DFT results

Calculations on a neutral missing Cu atom in Zr3NbCu2 (space group P4/mmm, no. 123) (24-atom simulation cell) with HSE06 yield a DOS within ~0.4 eV of EF of 0.966 states/eV per atom.

Calculations on the (110) surface of SrLa4 (space group I4/mmm) (7.8 Å film) with r2SCAN+D3(BJ)+SOC (remark: doubtful) yield a DOS within ~0.2 eV of EF of 1.425 states/eV per atom.